Computed values

TaZn2N3 (100) (space group Cmc21), film 4.9 angstroms in thickness / GGA-PBEsol / EA 3.64 eV
SnGe2 (space group I-4m2) / LDA / N(E) within ~0.2 eV of EF 0.075 states/eV per atom
Zn4Mg6Sr (space group P-6m2) / PBEsol+D3(BJ) / N(E) within ~0.4 eV of EF 0.381 states/eV per atom
Cu2AgO4 (space group C2/c), nitrogen on the oxygen site (N(O)), substitution level 1/16 / HSE / substitution energy E_sub 3.26 eV
Sr5CaZn4 (space group P4/mmm) / rev-vdW-DF2 (remark: doubtful: it includes the strain energy of another functional's geometry) / formation energy -0.19 eV atom⁻¹
BiCr4Se8 (space group R-3m), aluminum on the chromium site (Al(Cr)) (site 1 of 2), substitution level 1/8 / PBEsol+DMFT / highest long-lived on-site d-electron moment in the paramagnetic (PM) phase 3.173 μ_B / max. instantaneous d moment 3.411 μ_B
Pt2Ag3 (space group R-3m), (10-11) surface, 7.2 Å film / HSE / N(E) within ~0.2 eV of EF 0.364 states/eV per atom
Ca2BaP2 (10-11) (space group P-3m1), film 3.6 angstroms in thickness / HSE / ionisation energy 3.54 eV
Ni3Pt3Mo (0001) (space group P63/m), film 6.4 angstroms in thickness / GGA-PBEsol / γ_surf 2.07 J/m^2
InHf3N2 (space group P63/mmc) / r²SCAN+SOC / N(E) within ~0.4 eV of EF 0.411 states/eV per atom
Mn2Y3Ge7 (space group P2/m) / GGA-PBEsol / N(E) within ~0.4 eV of EF 0.582 states/eV per atom
RhCo4SrP2 (space group Immm) / PET-OMat-S (machine-learned potential) / B0 126 GPa
LuNaSe2 (11-20) (space group R-3m), film 8.0 angstroms in thickness / r²SCAN / theoretical bandgap 2.64 eV
TiSrF6, (110)-oriented slab, thickness: approx. 9 Å, indexing: ordered cell / GGA-PBEsol / EA 4.81 eV
Pt9CuIn2 (space group P4/mmm), neutral C interstitial, 24-atom cell / r²SCAN / reflectivity R(λ = 589 nm) 65.72 % / 589 nm refractive index 2.862 / extinction coefficient at 589 nm 4.299 / 193 nm refractive index 1.778 / extinction coefficient at 193 nm 1.665
Sc2Fe2CSn2 (space group C2/m), (010) surface, 8.4 Å film / HSE / theoretical bandgap 0.00 eV